Computed values

Task: estimate the rev-vdW-DF2 result for SiH4 on Mo(110) in the presence of preadsorbed acac (2.3 ligands/nm²) (1.75 nm² cell, acac: acetylacetonate) (remark: this method missed its lab check on clean surfaces; an adsorbed state may be short-lived; it may split as it lands; the layer has a lower arrangement that the search missed).
Answer: adsorption energy (negative if bound) -2.26 eV